Calculated properties

Task: estimate the PBEsol result for a neutral Si vacancy (site 3 of 8) in GeSi8C3 [P3m1] (36-atom cell).
Answer: maximum host-atom displacement 0.477 angstrom

Task: estimate the PBEsol result for the (101) surface of Cu1 O1 [P4$_{2}$/mmc, tetragonal] (7.6 Å film).
Answer: mean nearest-neighbour distance 1.856 angstrom, height difference between the highest and lowest nuclei in the film 6.054 angstrom and separation of the closest pair of atoms 1.818 angstrom